DFT results

| compound | space group | system | functional | result | experimental value |
|---|---|---|---|---|---|
| B2 Ru5 Ta1 Y2 | P4/mbm, no. 127 | - | DFT (r2SCAN) | density 10.20 g cm⁻³; decomposition energy (negative if stable) -28 meV atom⁻¹; cohesive energy per atom 6.55 eV per atom; D(E_F) 0.56 per eV per atom | - |
| Ca1 Cu4 P3 | P4/mmm, no. 123 | - | DFT (r2SCAN) | density 5.48 g cm⁻³; decomposition energy (negative if stable) -1 meV atom⁻¹; cohesive energy per atom 3.95 eV per atom; D(E_F) 0.27 per eV per atom | - |
| Ca3 O7 Sn2 | Cmc21, no. 36 | - | r²SCAN+rVV10 | density 5.03 g cm⁻³; decomposition energy (negative if stable) 27 meV atom⁻¹; cohesive energy per atom 5.48 eV per atom | - |
| La7Ru3 | Pnma | - | r²SCAN+rVV10 | density 7.29 g cm⁻³; decomposition energy (negative if stable) 5 meV atom⁻¹; cohesive energy per atom 5.24 eV per atom; D(E_F) 0.83 per eV per atom | - |
| In1 Pd7 | Fm-3m, no. 225 | - | DFT (r2SCAN) | density 11.59 g cm⁻³; decomposition energy (negative if stable) 13 meV atom⁻¹; cohesive energy per atom 4.13 eV per atom; D(E_F) 1.35 per eV per atom | - |
| Sc4NiGe8 | Pmm2 | - | DFT (r2SCAN) | density 5.89 g cm⁻³; decomposition energy (negative if stable) 36 meV atom⁻¹; cohesive energy per atom 4.56 eV per atom; D(E_F) 0.28 per eV per atom | - |
| P1 Pd32 | Pm-3m, no. 221 | nonmagnetic calculation | DFT (r2SCAN) | density 11.50 g cm⁻³; cohesive energy per atom 4.12 eV per atom; D(E_F) 1.866 per eV per atom | - |
| Sr2Pt3 | R-3m | - | DFT (r2SCAN) | density 10.85 g cm⁻³; decomposition energy (negative if stable) 166 meV atom⁻¹; cohesive energy per atom 4.90 eV per atom; D(E_F) 0.44 per eV per atom | - |
| C3 Ta1 Ti2 | Pnma, no. 62 | - | DFT (r2SCAN) | density 8.25 g cm⁻³; decomposition energy (negative if stable) -2 meV atom⁻¹; cohesive energy per atom 7.64 eV per atom; D(E_F) 0.25 per eV per atom | - |
| VS2 | P63/mmc | - | r²SCAN+rVV10 | density 3.65 g cm⁻³; decomposition energy (negative if stable) 22 meV atom⁻¹; cohesive energy per atom 4.74 eV per atom; D(E_F) 0.24 per eV per atom | - |
| L12 TaRh3 | - | - | DFT (r2SCAN) | density 14.10 g cm⁻³; decomposition energy (negative if stable) -104 meV atom⁻¹; cohesive energy per atom 6.72 eV per atom; D(E_F) 0.47 per eV per atom | - |
| Co1 Ge2 Hf1 | Pbam, no. 55 | - | DFT (r2SCAN) | density 10.52 g cm⁻³; decomposition energy (negative if stable) 37 meV atom⁻¹; cohesive energy per atom 5.15 eV per atom; D(E_F) 0.45 per eV per atom | - |
| Co13 Fe2 | P-1, no. 2 | - | DFT (r2SCAN) | density 8.87 g cm⁻³; decomposition energy (negative if stable) 54 meV atom⁻¹; cohesive energy per atom 4.72 eV per atom; D(E_F) 0.66 per eV per atom | - |
| Co2 Ni3 Tb1 | Cmmm, no. 65 | - | DFT (r2SCAN) | density 9.24 g cm⁻³; decomposition energy (negative if stable) 27 meV atom⁻¹; D(E_F) 0.53 per eV per atom | - |
| Al24 B7 N32 Ti1 | P1, no. 1 | - | DFT (r2SCAN) | density 3.25 g cm⁻³; decomposition energy (negative if stable) 225 meV atom⁻¹; cohesive energy per atom 5.85 eV per atom | - |
| Cu3 Ir1 | Pm-3m, no. 221 | - | DFT (r2SCAN) | density 13.00 g cm⁻³; decomposition energy (negative if stable) 108 meV atom⁻¹; cohesive energy per atom 4.59 eV per atom; D(E_F) 0.65 per eV per atom | - |
| O28 Os1 Si7 Y8 | Cm, no. 8 | - | r²SCAN0 | density 4.46 g cm⁻³; decomposition energy (negative if stable) 54 meV atom⁻¹ | - |
| Ge1 Ir1 Nb1 | Pnma, no. 62 | - | DFT (LDA) | density 13.13 g cm⁻³; decomposition energy (negative if stable) 35 meV atom⁻¹; D(E_F) 0.23 per eV per atom | - |
| Bi4 O7 | P-1, no. 2 | - | DFT (r2SCAN) | density 9.15 g cm⁻³; decomposition energy (negative if stable) -13 meV atom⁻¹; cohesive energy per atom 3.83 eV per atom | - |
| In2 Li2 S6 Si1 | Cc, no. 9 | - | DFT (r2SCAN) | density 3.13 g cm⁻³; decomposition energy (negative if stable) -9 meV atom⁻¹; cohesive energy per atom 3.80 eV per atom | density 3.203 g/cm³ (monoclinic, calculated from X-ray cell) |
| ilmenite-type ZnMnO3 | - | - | r²SCAN+U+rVV10 | density 5.77 g cm⁻³; decomposition energy (negative if stable) 2 meV atom⁻¹ | - |
| Fe1 Mn1 Si1 | P3m1, no. 156 | - | DFT (r2SCAN) | density 7.21 g cm⁻³; decomposition energy (negative if stable) 133 meV atom⁻¹; cohesive energy per atom 4.41 eV per atom; D(E_F) 0.32 per eV per atom | - |
| Al5 Ni1 Y1 | P4/mmm, no. 123 | - | DFT (r2SCAN) | density 3.91 g cm⁻³; decomposition energy (negative if stable) 42 meV atom⁻¹; cohesive energy per atom 4.30 eV per atom; D(E_F) 0.29 per eV per atom | - |
| Ca1 Mg5 | P-62m, no. 189 | - | DFT (r2SCAN) | density 1.75 g cm⁻³; decomposition energy (negative if stable) 44 meV atom⁻¹; cohesive energy per atom 1.79 eV per atom; D(E_F) 0.49 per eV per atom | - |
| Co1 Fe4 Ga1 | P4/mmm, no. 123 | - | DFT (r2SCAN) | density 8.17 g cm⁻³; decomposition energy (negative if stable) 80 meV atom⁻¹; cohesive energy per atom 4.45 eV per atom; D(E_F) 0.54 per eV per atom | - |
| Cu1 Hf4 O32 Sr23 | Cm, no. 8 | - | r²SCAN0 | density 5.34 g cm⁻³; decomposition energy (negative if stable) 55 meV atom⁻¹ | - |
| Hf2MoPd | Fm-3m | - | DFT (r2SCAN) | density 13.02 g cm⁻³; decomposition energy (negative if stable) 46 meV atom⁻¹; cohesive energy per atom 6.02 eV per atom; D(E_F) 0.39 per eV per atom | - |
| Ba1 Ni2 P2 | I4/mmm, no. 139 | - | DFT (r2SCAN) | density 5.72 g cm⁻³; decomposition energy (negative if stable) -5 meV atom⁻¹; cohesive energy per atom 4.51 eV per atom; D(E_F) 0.66 per eV per atom | - |
| Gd2 Hg1 O4 | C2/m, no. 12 | - | DFT (r2SCAN) | density 8.87 g cm⁻³; decomposition energy (negative if stable) -37 meV atom⁻¹; cohesive energy per atom 5.65 eV per atom | - |
| hexagonal cerium(III) oxide | - | - | DFT (r2SCAN) | density 6.92 g cm⁻³; cohesive energy per atom 6.92 eV per atom | density 6.86 g/cm³ (293 K) |
| TlBi16Sc15O48 | R3 | - | DFT (r2SCAN) | density 7.45 g cm⁻³; decomposition energy (negative if stable) 30 meV atom⁻¹; cohesive energy per atom 5.39 eV per atom | - |
| Cd4 Mg1 O5 | I-4, no. 82 | - | DFT (r2SCAN) | density 6.02 g cm⁻³; decomposition energy (negative if stable) 102 meV atom⁻¹; cohesive energy per atom 3.52 eV per atom | - |